formula & system & functional & remark & result \\
\hline
Ti(NMe2)4 adsorbed on Si(100)-(2×1), with one NH2 and one H on each dimer, and every NH2 on the same side of the row & intact molecule, surface coverage 0.85 nm^-2 & r2SCAN+rVV10 & - & total Bader charge summed over the adsorbate atoms, net of nuclear charge 0.01 e; ΔE$_{vac}$ on adsorption -0.43 eV \\
AlN & Cl$_\text{N}$, charge -1, spin 1/2, about Cs symmetry, nucleus: Cl with 4 Al at 2.10 to 2.36 Å, part of the defect, 2.31 Å from the atom with the most spin & r2SCAN on HSE06 geometries & - & spin density integrated over the atom's Voronoi cell 0.070 electrons \\
Rh/RhAl(110), CsCl-type substrate, one adsorbed Rh atom per cell & slab supercell with a 100 Å² surface area per side & PBEsol + Boltzmann transport & the same calculation in r2SCAN missed its lab check on pure metals; a wider cell would probably scatter more & non-specularity 1 − p of electron scattering (0 if specular) 0.178; direction-averaged (ρ − ρ$_{bulk}$)·d per surface of a thick film 4.94 μΩ cm nm; dρ/d(1/t) per surface in the thick-film limit, J ∥ [001] 4.20 μΩ cm nm; dρ/d(1/t) per surface in the thick-film limit, J ∥ [1-10] 5.63 μΩ cm nm; diffuse scattering cross-section per defect, σ$_{diff}$ 7.6 Å²; rise in ρd above the clean-surface value, normalised to one defect per nm² 2.11 μΩ cm nm \\
dissociation of AlHFCl into AlHF and Cl in the gas phase & - & r2SCAN-D4//ωB97X-D3(BJ) & not checked against measurements & energy required to break the bond at T = 0 K 5.01 eV \\
Sc-terminated CrB-type ScSi(010) with a flat, clean surface & cut with its top layer 0.58 Å above the next (Si) layer, primitive surface cell & r2SCAN & - & top interlayer relaxation Δd$_{12}$ (negative = contraction) -31.0 % \\
gaseous InMe2(OiPr)⁺ & doublet, cation of: isopropoxodimethylindium & ωB97X-D3(BJ) & - & center-to-ligand In-C separation 2.091 Å; In–O distance 2.294 Å; angle between two In–C bonds 164 deg; C-In-O bond angle (min.) 97 deg; maximum C–In–O valence angle 99 deg \\
the gas-phase dissociative ionization e⁻ + CoH(CO) → CoH + CO⁺ + 2 e⁻ & - & CCSD(T)//ωB97X-D3(BJ) & not checked against measurements; spin-contaminated & reaction threshold energy from thermochemistry at 0 K 15.58 eV \\
a Si dangling bond (backed by two Ge and one O) near the interface of HfO2/SiO2 on Si0.75Ge0.25(001) strained to Si & 0.4 Å into the Si0.75Ge0.25 from interface 4, the lower (001) face of Si0.75Ge0.25 against SiO2, total charge 0, reaction: among the atoms of Si-H + HCl, a step that breaks Si-H, O-H and Hf-Cl and forms Si-Cl and H-H & r2SCAN & one path at one site in one model; a more direct path may be much lower; the products have a lower arrangement; not checked against measurements & reverse barrier 0.96 eV \\
otherwise pristine Si(001)-2×1 surface except for one C atom located just underneath the site & reaction Cl* + H* → HCl(g) (recombinative desorption) at neighbouring atoms of two dimers in one row (Si-Cl and Si-H), periodic surface cell, 2.36 nm² & transition-state theory on rev-vdW-DF2//r2SCAN+rVV10 & r2SCAN+rVV10 missed its lab check on barriers; a bare dimer is flat rather than buckled in some state; a state with two lone dangling bonds may have a lower, spin-polarized form; the products lie above the transition state & log k (base 10, s⁻¹), 400 °C -4.2; log k (base 10, s⁻¹), 600 °C -0.1; log k (base 10, s⁻¹), 800 °C 2.4; log k (base 10, s⁻¹), 1000 °C 4.1 \\
bare Ru(0001) & surface Ru atom (bonded to 9 Ru, and to O and C of the adsorbate; level with the adsorbate-free surface's top heavy atom; one of 3 alike) beside intact adsorbed W(CO)6, coverage 0.99 per nm² & PBEsol ΔSCF on r2SCAN+rVV10 geometries & its lab check passed, but had no case like this; at best metastable, as a reacted form is lower & E$_B$(Ru 3d5/2) (E$_F$ = 0, calibrated to one experimental line) 279.89 eV; ΔE$_B$(Ru 3d5/2) relative to the substrate line -0.10 eV \\
a-HfO$_2$ with a surface OH coverage of 6.7 per nm² & reaction O-[C4H12NSi]* + Hf(OtBu)4 → O-Hf(OtBu)3* + [C4H12NSi]OtBu (Hf(OtBu)4 = tetrakis(tert-butoxo)hafnium) at a full inhibitor layer of bis(dimethylamino)dimethylsilane (bound by SiMe2(NMe2)2 + H* → SiC4H12N* + C2H7N; 1.7 per nm²), less one molecule per cell,, in-plane cell area 1.19 nm², pressure of the gas 10 Pa & transition-state theory on HSE06-D3(BJ)//r2SCAN+rVV10 & not checked against measurements; crowded by its periodic images; from a constrained structure, not a true saddle; one patch of a glass that a learned potential made; with estimated vibrations & log10 of the site-normalized net reaction rate in s⁻¹ at 150 °C, with competing channels neglected -8.4; log10 of the site-normalized net reaction rate in s⁻¹ at 250 °C, with competing channels neglected -6.9; log10 of the site-normalized net reaction rate in s⁻¹ at 350 °C, with competing channels neglected -7.0 \\
intermediate in the aqueous oxidation of the Si-C bond of Si(OSiH3)3-CH3 (a cluster model of a low-k organosilicate) by peracetic acid & 3 further explicit waters, etchant at 1 mol/L, multistep oxidation; at this point: adduct & ωB97M-V/SMD//B3LYP-D4 & - & WBI of the Si–C bond to the leaving group 0.79; central Si atomic charge (IAO) 1.76 e; charge of the departing C atom in the intrinsic atomic orbital basis -0.91 e \\